Simulation summary

Q: What does HSE06-D3(BJ)//r2SCAN+rVV10 with a ωB97M-V cluster correction give for the etch step (*O)SiF3 + F(g) → *O• + SiF4(g) (F• breaking the last Si-O back bond, from the Si side; once the site has reacted with 1 HF) on F-covered α-quartz SiO$_{2}$(0001) at 9.7 F nm⁻² (1.44 nm² supercell) (remark: not checked against measurements)?
A: The ΔE$_{ads}$ before reaction (negative if bound) is -0.02 eV, the reaction energy from the separated reactants to the separated products is -0.49 eV, the reaction energy before product desorption, relative to the separated reactants is -0.90 eV and the product desorption energy is 0.40 eV.